DFT results

At the GGA-PBEsol level, the Pb_In defect (site 1 of 3) in rhombohedral In₃Ga₂AsSb₄ in R3m, No. 160 (11.1% Pb substitution) shows an electronic density of states near the Fermi level (within about 0.4 eV) of 0.138 states/eV per atom.